First-principles data

## Si: the Si(001) surface with 1 B and 4 Cl added, structure 45ae51
PBEsol results
ΔE vs. initial structure: -0.29 eV

## HfO2: monoclinic HfO2 with 2 Al added, and 2 Hf and 1 O removed, structure 3ec0bc
PBEsol results
ΔE vs. initial structure: 0.22 eV